| crystal | symmetry | theory | mean atomic volume [Å³/atom] |
|---|---|---|---|
| Li₄Ca₃Ge₂N₆ | No. 12 | r²SCAN | 11.7 |